Computed values

- ScAu3 in No. 194: r2SCAN average DOS within approximately ±0.2 eV of the Fermi level 0.477 states/eV per atom
- InSbSeTe2 in No. 160, free-standing 2D crystal, 1-layer slab: LDA (remark: doubtful) ionization potential 5.13 eV
- TiTaGe2(010) slab in No. 38, 7.5-Å-thick slab: PBEsol average nearest-neighbor distance ⟨dNN⟩ 2.622 Å, extent of the slab's atomic coordinates along the surface normal 5.864 Å, shortest nearest-neighbor distance 2.592 Å
- Al4As3N in No. 221: PET-OMAD-S (machine-learned potential) atomic volume 15.9 Å³ per atom
- VO2, (100) thin film, thickness of about 11 Å, with substitution of the outermost O by S: PBEsol calculated bandgap 0.00 eV
- Ge3STe2 in No. 8: GLLB-SC hole eff. mass (directional harmonic avg.) 0.075 m₀
- Hf3S5Te in No. 146, free-standing 2D crystal, 2-layer: PBE+D3(BJ) cleaving energy 0.38 J/m²
- ordered In0.5Ga0.5N in No. 156: PET-MAD-S 1.6 (machine-learned potential) atomic volume 13.4 Å³ per atom
- Al2NP in No. 166, neutral interstitial O atom, 28-atom supercell, elemental reference states: MACE-MPA-0 (machine-learned potential) formation energy -2.58 eV
- GeSb2Se2Te2 in No. 160: HSE06 calculated direct band gap 0.488 eV
- MoReS2Te2(110) slab in No. 44, 15.3-Å-thick slab: PBE average nearest-neighbor distance ⟨dNN⟩ 2.485 Å, extent of the slab's atomic coordinates along the surface normal 14.56 Å, shortest nearest-neighbor distance 2.289 Å
- cubic Li3Sb(110) slab, 13.9-Å-thick slab: PBEsol (remark: doubtful: it includes the strain energy of another functional's geometry) surface energy 0.60 J/m²
- bct In(001) slab, 18.0-Å-thick slab: PBE (remark: doubtful: it includes the strain energy of another functional's geometry) surface energy 0.34 J/m² [expt.: In (I4/mmm): mean surface energy = 0.63 J/m² (generally measured just below the melting point)]
- GeSi4C in No. 156, Bi substitutional on Ge, substitution level 1/4: r2SCAN lattice parameter a 3.664 Å, c lattice constant 9.176 Å, average distance from the dopant atom to the nearest neighboring atom 2.327 Å, relative change in volume per atom 3.352 %
- ordered Ge0.5Si0.5O2 in No. 20, N substitutional on O (site 1 of 2), x_N = 6.25%: PBEsol net magnetic moment of the simulation cell (spin only) 1 μ_B, maximum local spin moment 0.546 μ_B
- B2NP in R3m, (11-20) surface, 4.4 Å film: optB88-vdW calculated bandgap 0.00 eV
- ordered In0.5GaAl0.5O3 in No. 8, neutral O-site vacancy (next to 2 Al, 1 Ga and 1 In), 30-atom supercell, elemental reference states: PBEsol formation energy 4.42 eV
- ferroelectric orthorhombic HfO2(100) slab, 10.5-Å-thick slab: r2SCAN (remark: doubtful: it includes the strain energy of another functional's geometry) surface energy 1.56 J/m²
- In3Ga3S2Se4 in No. 8: r2SCAN+D3(BJ) atomic volume 26.1 Å³ per atom
- CdZnSe2 in Cm, (010) surface, 4.1 Å film: HSE06 EA 3.17 eV
- ordered W0.6Mo0.4(010) slab in No. 69, 8.9-Å-thick slab: optB88-vdW (remark: doubtful: it includes the strain energy of another functional's geometry) surface energy 3.27 J/m²
- B2NAs in No. 6, neutral As-site vacancy (site 1 of 3), periodic cell with 24 atoms: GFN1-xTB (tight binding) (remark: doubtful: this method may have relaxed the cell to another structure than the given one) average DOS within approximately ±0.4 eV of the Fermi level 0.200 states/eV per atom
- YAlScGaN4 in No. 8: PBEsol atomic volume 11.4 Å³ per atom
- BaTl2 in No. 194: vdW-DF-C09 heat of formation -0.49 eV/atom